{"compound": "free-standing (110) slab of tetragonal (P42/nmc) HfO2 with 6 cation layers", "system": "indexed on a 3.6 × 3.6 × 5.2 Å cell, with 4 H2O taken up on each face per 26 Å² cell", "method": "r2SCAN+rVV10", "remark": "not checked against measurements", "surface stress along the cell's 5.04 Å edge (positive if tensile) [N/m]": -0.86, "surface stress perpendicular to the cell's 5.04 Å edge (positive if tensile) [N/m]": 0.50, "magnitude of the shear surface stress along the cell's 5.04 Å edge [N/m]": 0.16}
{"compound": "isolated slab with 4 metal-atom layers built from bulk ferroelectric Pca21 Hf0.5Zr0.5O2 in the (101) orientation", "system": "polar axis c, Hf and Zr in alternate planes, with 1 × (F⁻ added on the positive face and O replaced by F on the negative face) per 37 Å² cell", "method": "r2SCAN+rVV10", "remark": "not checked against measurements", "surface stress along the cell's 5.04 Å edge (positive if tensile) [N/m]": -0.09, "surface stress perpendicular to the cell's 5.04 Å edge (positive if tensile) [N/m]": 2.07, "magnitude of the shear surface stress along the cell's 5.04 Å edge [N/m]": 1.09}